Formula, Symmetry, Theory, Refractive index in the long-wavelength limit, High-frequency dielectric constant, 589 nm refractive index, Long-wavelength birefringence, Birefringence Δn at 589 nm, Photon energy hν at the 1 per micron onset of direct absorption [eV]
Cs₃RbCu₂P₂, Pm, r²SCAN+rVV10 shifted to the HSE06 gap, 2.49, 6.20, 2.96, 0.269, 0.772, 1.77